Simulation summary

formula	symmetry	system	functional	result
NaLiNb2O6	No. 146	-	PET-OMat-S (machine-learned potential)	energy of mixing from LiNbO3 and NaNbO3 in the R-3 structure 9.361 meV/atom
TaVGa	No. 74	+0.5% biaxial strain in the (100) plane	r2SCAN	longest distance from V to its first shell of neighbours 2.539 Å; strain normal to the (100) plane -0.433 %
In2Al2PAs3	No. 156	+1.2% biaxial strain in the (10-10) plane	PBEsol	lowest optical phonon at the zone centre (negative if imaginary) 40.42 cm⁻¹
MgZn4S3Te2	No. 44	-	r2SCAN	hole mass (harmonic mean over directions) 0.607 m_e